Q: What does r²SCAN+rVV10 give for a ferroelectric Pca2_1 Hf0.5Zr0.5O2(001) film sandwiched between Mo(110) electrodes under short-circuit conditions (4 cation planes thick, ordered alloy, bcc Mo strained to fit the film, abrupt single-domain model, polarization counted from cubic fluorite, planes counted from the interface that the polarization points away from) (remark: not checked against measurements)?
A: The average Bader charge of the cations in cation plane 1 is 2.44 e, the average Bader charge of the cations in cation plane 2 is 2.67 e, the average Bader charge of the cations in cation plane 3 is 2.66 e and the average Bader charge of the cations in cation plane 4 is 2.27 e.